SevenNet-0+D3(BJ) (machine-learned potential) run on NbIO4F2 (P1, No. 1) (remark: doubtful: the cell and its end members may not have kept one structure) finished: excess enthalpy over a mechanical mixture of Cc IO2F and Cc NbO2F = 1.471 meV/atom